Calculated properties

Sn3Ca9Li2O4(100) slab (space group Cmmm) / r2SCAN+rVV10 / surface formation energy 1.08 J/m2